crystal & space group & system & method & remark & magnetic moment [Bohr magnetons per atom] \\
\hline
NiZrGeAs & P4/nmm & - & vdW-DF-C09 & - & 0.0 \\
AgNi$_{2}$IO$_{6}$ & R3 & +2% equibiaxial strain in (0001) & DFT-r2SCAN & not the ground state & 0.4 \\
AlCo3 & Pm-3m & +3% biaxial strain in the (001) plane, other dimensions held & PBEsol+SOC & - & 1.0 \\
MnRhGa & Pnma & - & DFT-PBEsol & not the ground state & 1.0 \\
TiTaFeCo & F-43m & -2% equibiaxial strain in (001) & LDA (VWN) & - & 0.2 \\
Cr$_{4}$ZrSe$_{8}$ & P-3m1 & +2.25% equibiaxial strain in (0001) & DFT-PBEsol & - & 0.8 \\
WCoPt$_{2}$ & I4/mmm & AFM stacking of FM (110) layers & DFT-PBEsol & - & 0.0 \\
Fe$_{3}$Co$_{3}$Pt$_{4}$ & P3m1 & - & DFT-r2SCAN & - & 1.5 \\
Mn$_{3}$Al & P6$_{3}$/mmc & at the lattice parameters of Mn$_{3}$Ga & DFT-PBEsol & - & 0.8 \\
VNbO$_{4}$ & Cmmm & - & DFT-PBEsol & - & 0.3 \\
LiY2RuO6 & C2/m & at 20 GPa & DFT-r2SCAN & - & 0.3 \\
Mn$_{2}$NiGa$_{3}$ & P4/mmm & - & LAK & - & 0.9 \\
Ba3SrFe2Se9 & P3m1 & at 3 GPa & DFT (LDA) & not the ground state & 0.0 \\
Hf2Co6C & Fm-3m & - & DFT (LDA) & - & 0.1 \\
IrNi$_{5}$ & C2/m & - & DFT-r2SCAN & - & 0.8 \\
Hf$_{2}$Ir$_{2}$CoNiAl$_{2}$ & P-4m2 & uniaxial strain ε = +2% along [100] & DFT-r2SCAN & - & 0.2 \\
NbCu3 & Pm-3m & on the lattice of NbRu3 & PBEsol+SOC & doubtful & 0.4 \\
Sr$_{2}$UMnO$_{6}$ & Fm-3m & - & EV93 & - & 0.5 \\
Ni$_{3}$O$_{8}$ & R-3 & - & DFT-PBEsol & - & 0.3 \\
CdIrF$_{6}$ & R-3 & - & DFT-r2SCAN & - & 0.1 \\
Fe$_{3}$CuN & Pm-3m & - & TASK & - & 1.6 \\
Ba$_{2}$PtNiSb$_{2}$ & P-6m2 & - & rev-vdW-DF2 & - & 0.0 \\
Fe$_{4}$CoAl$_{2}$ & R-3m & at p = 2 GPa & PBEsol+SOC & - & 1.1 \\
Mn$_{7}$NiN$_{2}$ & P4/mmm & - & DFT-r2SCAN & - & 2.2 \\
VOI & P2/c & - & PBEsol+SOC & - & 0.0 \\
Mo$_{2}$IrCo$_{5}$ & Amm2 & - & DFT-PBEsol & - & 0.2 \\
AgMn$_{2}$SbTe$_{4}$ & I-42m & at the lattice parameters of AgCu$_{2}$SbTe$_{4}$ & DFT (LDA) & - & 1.1 \\
Sc$_{5}$Co$_{4}$Sb & P4/mmm & ferromagnetic & DFT-PBEsol & - & 0.0 \\
Co4Pd & I4/mmm & +1.5% biaxial strain in the (100) plane, other dimensions held & DFT-PBEsol & - & 1.4 \\
Fe$_{2}$IrRh$_{3}$Pt$_{3}$ & Cm & +0.5% equibiaxial strain in (010) & DFT-HSE06 & not the ground state & 1.1 \\
BaSrCaRuO$_{6}$ & F-43m & - & HSE12s & not the ground state & 0.2 \\
CoNi$_{2}$Si$_{2}$ & I4/mmm & - & DFT-HSE06 & - & 0.3 \\